Computed values

NH2/NH-terminated amorphous Si3N4 (4.3 NH2/nm², 4.3 NH/nm²), reaction NH2* + MeSO3H → O3SMe* + NH3 (MeSO3H = methanesulfonic acid), surface cell area 1.16 nm²
functional: ωB97M-V//r2SCAN+rVV10
remark: r2SCAN+rVV10 missed its lab check on barriers; its edge-sharing tetrahedra may be unusually reactive; one patch of a glass that a learned potential made; the slab has a lower form
activation barrier from the adsorbed state: 0.38 eV
transition-state energy relative to the separated reactants: -0.65 eV
highest energy barrier from a minimum lying on the path itself: 0.48 eV

otherwise chlorine-terminated Si(001)-2×1 surface, reaction BCl3(g) → BCl2* + Cl* (dissociative adsorption) at the two atoms of one dimer (bare Si and bare Si), cell area 2.36 nm²
functional: rev-vdW-DF2//r2SCAN+rVV10
remark: r2SCAN+rVV10 missed its lab check on barriers; a barrierless path may exist
activation energy from the adsorbed state: 0.09 eV
transition-state energy relative to the separated reactants: -0.23 eV
reverse activation energy: 1.85 eV
overall reaction barrier, taken as the largest uphill energy difference from any earlier to any later state: 0.09 eV

model SiOCH surface (methylated a-SiO2, 2.8 Si-CH3 and 1.4 OH per nm²) bearing O-WF5* formed from O-H* and WF6 with release of HF, reaction WF5* + H2 → WHF4* + HF, surface cell area 1.45 nm²
functional: optB88-vdW//r2SCAN+rVV10
remark: not checked against measurements; one patch of a glass that a learned potential made; the slab may have a lower form
activation barrier from the adsorbed state: 1.87 eV
transition-state energy relative to the separated reactants: 1.73 eV
final-state energy with products adsorbed, relative to reactants at infinite separation: 1.36 eV
E(separated products) − E(separated reactants): 1.67 eV
reaction energy for desorption of the gaseous product: 0.31 eV

bare C54 TiSi2(001) surface, reaction HfCp2Me2 → Hf(C5H5)Me2* + C5H5* (HfCp2Me2 = bis(cyclopentadienyl)dimethylhafnium), surface cell area 1.57 nm²
functional: optB88-vdW//r2SCAN+rVV10
remark: r2SCAN+rVV10 missed its lab check on barriers; a lower, reacted state exists; other bonds change too; the saddle may be that of another motion; the slab has a lower form
activation barrier from the adsorbed state: 0.34 eV

anatase TiO2(101) fluorinated to 10.3 F per nm², ligand transfer F* + SiCl2(CH3)2 → Cl* + SiFCl(CH3)2, which hands Cl to a top Ti atom (originally bonded to 4 O and 2 F), 1.16 nm² supercell
functional: rev-vdW-DF2//r2SCAN+rVV10
remark: r2SCAN+rVV10 missed its lab check on barriers
activation energy from the adsorbed state: 1.26 eV
transition-state energy relative to the separated reactants: 0.96 eV
reverse reaction barrier with the products still adsorbed: 0.69 eV

glassy Hf2Si2O5N2, reaction Si-N + H2O → Si-OH + H-N of one molecule with one Si-N bond, at the bond with the most stable TS found
functional: PBE0-D3(BJ) on r2SCAN+rVV10 geometries
remark: barely checked against measurements; a learned potential made the glass; probably about 0.2 eV too low, to judge by coupled cluster on molecules; the search is unsure in glasses with a metal
activation energy E_a from the lowest-energy pre-reaction state at the bond: 0.21 eV

4H-SiC(000-1) with single-bilayer steps and hydrogen passivation everywhere but the reaction site, reaction N2(g) → N2* (addition to dangling bonds; one N atom bonds to each site) at two neighbouring atoms of a step's edge (bare Si and bare Si), 2.62 nm² supercell
functional: HSE06-D3(BJ)//r2SCAN+rVV10
remark: r2SCAN+rVV10 missed its lab check on barriers; a spin crossing wasn't calculated; its electronic state is in doubt
activation energy from the adsorbed state: 0.23 eV
reverse activation energy: 0.70 eV
energetic span of the reaction path (largest rise from any state to a later one): 0.23 eV

Cu native-oxide surrogate, Cu2O(100) with 5.6 bridging OH per square nanometer, reaction MoF6 → MoF5* + F*, surface cell area 1.43 nm²
functional: optB88-vdW//r2SCAN+rVV10
remark: r2SCAN+rVV10 missed its lab check on barriers; a spin crossing wasn't calculated; a structure isn't fully relaxed; an electron probably moves on adsorption; the adsorbed molecule is an ion
activation barrier from the adsorbed state: 0.89 eV

bare Cu(111) slab, reaction HfCp2Me2 → Hf(C5H5)Me2* + C5H5* (HfCp2Me2 = bis(cyclopentadienyl)dimethylhafnium), surface cell area 0.88 nm²
functional: optB88-vdW//r2SCAN+rVV10
remark: r2SCAN+rVV10 missed its lab check on barriers; crowded by its periodic images
activation barrier from the adsorbed state: 1.41 eV
transition-state energy relative to the separated reactants: 0.55 eV

clean TiN(100), reaction AlMe3 → AlMe2* + Me* (AlMe3 = trimethylaluminium), surface cell area 1.16 nm²
functional: rev-vdW-DF2//r2SCAN+rVV10
remark: r2SCAN+rVV10 missed its lab check on barriers
activation barrier from the adsorbed state: 1.51 eV
transition-state energy relative to the separated reactants: -0.28 eV

a-Al2O3 (7.2 OH/nm²), reaction MoO2Br2 → MoO2Br* + Br*, surface cell area 1.11 nm²
functional: rev-vdW-DF2//r2SCAN+rVV10
remark: r2SCAN+rVV10 missed its lab check on barriers; includes a surface proton's move; one patch of a glass that a learned potential made; other bonds change too; the slab has a lower form
activation barrier from the adsorbed state: 1.27 eV

Ge(100)-(2×1), with one H on each dimer atom, reaction Ge-H* + PH3 → Ge-PH2* + H2, 1.28 nm² cell
functional: r2SCAN+rVV10
remark: this method missed its lab check on barriers
activation barrier from the adsorbed state: 2.11 eV
transition-state energy relative to the separated reactants: 1.88 eV

H-terminated Si(001)-(2×1), reaction SiH3CH3(g) + H* → SiH2CH3* + H2(g) (exchange with a surface group; the two bonds swap partners) at a surface Ge atom next to Ge, cell area 2.36 nm²
functional: r2SCAN+rVV10
remark: not checked against measurements
activation energy from the adsorbed state: 2.04 eV
transition-state energy relative to the separated reactants: 1.80 eV
E(TS) − E(adsorbed products): 2.15 eV
effective activation barrier E_eff (maximum height of any state above any preceding state, desorption included): 2.04 eV

clean (110) face of In0.5Ga0.5P, reaction PH3(g) → PH2* + H* (dissociative adsorption; PH2 goes to the Ga atom and H to the P atom) at two bonded surface atoms (bare Ga and bare P), 1.36 nm² supercell
functional: RPBE//r2SCAN+rVV10
remark: r2SCAN+rVV10 missed its lab check on barriers; one random arrangement of the alloy
activation energy from the adsorbed state: 1.13 eV
transition-state energy relative to the separated reactants: 0.94 eV
reverse activation energy: 1.15 eV

H-covered Si(001)-2×1, with one Sb atom in the nearest like top site that isn't bonded to the site, reaction H* + H* → H2(g) (recombinative desorption) at the two atoms of one dimer (Si-H and Si-H), Sb with no H attached, in-plane cell area 2.36 nm2
functional: HSE06-D3(BJ)//r2SCAN+rVV10
remark: r2SCAN+rVV10 missed its lab check on barriers
activation energy: 2.64 eV
reverse activation barrier measured from the adsorbed final state: 0.53 eV

clean (11-20) face of GaN, reaction Mg(C5H5)2(g) → MgC5H5* + C5H5* (dissociative adsorption; MgC5H5 goes to the Ga atom and C5H5 to the N atom) at two bonded surface atoms (bare Ga and bare N), 1.14 nm² supercell
functional: RPBE//r2SCAN+rVV10
remark: r2SCAN+rVV10 missed its lab check on barriers; a higher saddle may lie on the way; a lower path may exist; crowded by its periodic images; one fragment hasn't reached its own site; the saddle covers only a later part of the step; the saddle covers only part of the step
reaction barrier referenced to the starting point of the path: 1.20 eV
transition-state energy relative to the separated reactants: 1.27 eV
reverse activation energy: 0.77 eV
energetic span of the reaction path (largest rise from any state to a later one): 1.31 eV

monoclinic HfO2(001) after amination, with 3.8 bridging NH2 and 3.8 bridging OH per nm², etch step *Hf + *NH2 + HCl(g) + H2O(g) → *Hf-Cl + H2O(g) + NH3(g) (HCl turning NH2 into NH3, with H2O as the proton's relay), 1.06 nm² supercell
functional: RPBE//r2SCAN+rVV10
remark: not checked against measurements; a barrierless path may exist; a lower path may exist; the barrier may be largely the molecule's release from another site; the surface is metastable, as it has a lower form
activation energy from the adsorbed state: 0.40 eV
transition-state energy relative to the separated reactants: 0.29 eV
reverse reaction barrier with the products still adsorbed: 1.21 eV

H-terminated Si(001)-(2×1) with one subsurface Sn atom directly below the reaction site, reaction H* + H* → H2(g) (recombinative desorption) at neighbouring atoms of two dimers in one row (Si-H and Si-H), 2.36 nm² supercell
functional: RPBE//r2SCAN+rVV10
remark: r2SCAN+rVV10 missed its lab check on barriers
activation energy: 2.13 eV
reverse activation barrier measured from the adsorbed final state: 0.01 eV
ΔE‡_overall, largest rise from any state to a subsequent one, desorption step included: 2.13 eV

NiCl2(10-14), ligand transfer Cl* + Si(CH3)3(NMe2) → NMe2* + SiCl(CH3)3, which hands NMe2 to a top Ni atom (originally bonded to 5 Cl), 1.44 nm² cell
functional: RPBE//r2SCAN+rVV10
remark: r2SCAN+rVV10 missed its lab check on barriers; its electronic state is in doubt
activation energy from the adsorbed state: 1.66 eV
transition-state energy relative to the separated reactants: 1.91 eV
reverse reaction barrier with the products still adsorbed: 0.72 eV

Ge(111):H, reaction Cl(g) + H* → HCl(g) (abstraction by a radical) at a surface Ge atom, 1.25 nm² supercell
functional: HSE06-D3(BJ)//r2SCAN+rVV10
remark: r2SCAN+rVV10 missed its lab check on barriers
activation energy from the adsorbed state: 0.45 eV
transition-state energy relative to the separated reactants: -0.95 eV
reverse activation barrier measured from the adsorbed final state: 0.54 eV

B- and P-doped silica glass with B:P:Si = 3:2:14 (simulated as Si28B6P4O75), reaction P-O + NH3 → P-NH2 + H-O of one molecule with one P-O bond, at one 1.58 Å bond picked for a low transition state and for a low product, with the attacked P bonded to 4 O, and the leaving O to 1 P and 1 Si at an angle of 122° to the bond
functional: PBE0-D3(BJ) on r2SCAN+rVV10 geometries
remark: barely checked against measurements; the glass is a bond-switching model; other bonds change too; probably about 0.2 eV too low, to judge by coupled cluster on molecules; includes the molecule's move from another atom, where it may react more easily
activation energy E_a from the lowest-energy pre-reaction state at the bond: 2.01 eV

a-InGaZnO4 (6.9 OH/nm²), reaction O-[C3H9Si]* + Ru(EtCp)2 → O-Ru(EtCp)* + [C3H9Si]EtCp (Ru(EtCp)2 = bis(ethylcyclopentadienyl)ruthenium) at a full inhibitor layer of (dimethylamino)trimethylsilane (bound by SiMe3(NMe2) + H* → SiC3H9* + C2H7N; 3.4 per nm²), surface cell area 1.16 nm²
functional: HSE06-D3(BJ)//r2SCAN+rVV10
remark: not checked against measurements; crowded by its periodic images; from a constrained structure, not a true saddle; one patch of a glass that a learned potential made; the slab has a lower form
activation barrier from the adsorbed state: 6.69 eV

amorphous sp² network of BN, reaction B-N + HF → B-F + H-N of one molecule with one B-N bond, at the bond with the most stable TS found
functional: rev-vdW-DF2 on r2SCAN+rVV10 geometries
remark: barely checked against measurements; the glass is a bond-switching model; probably about 0.2 eV too low, to judge by coupled cluster on molecules; the molecule may have easier ways to react
activation energy E_a from the lowest-energy pre-reaction state at the bond: 0.02 eV

Ru(0001) with a terrace F coverage of 8.9 nm⁻², etch step *RuF4 + *F → RuF5(g) (the Ru is an adatom, and takes F from the terrace), 1.01 nm² supercell
functional: RPBE//r2SCAN+rVV10
remark: not checked against measurements
activation energy referenced to the starting configuration of the path: 0.49 eV
reverse reaction barrier with the products still adsorbed: 0.57 eV